Simulation summary

We ran hybrid DFT (HSE06) on orthorhombic Fr₂RbHgF₅ (space group No. 26) and found that its computed band gap is 3.6 eV.